Simulation summary

HSE06 on r2SCAN geometries gives an In atom (bonded to 6 O; 3.66 Å from the defect) at interstitial H (charge -1; as H on metal; nearest metals Zn at 1.8 Å, In at 1.8 Å, In at 2.6 Å, In at 3.2 Å and Ga at 3.3 Å) in amorphous InGaZnO4 (a-InGaZnO4) (remark: such values missed their lab check, which had only other elements; a learned potential made the glass; usually not the lowest form at this charge; includes a lasting rearrangement of the glass) a QCC C_Q for In-115 of -338 MHz.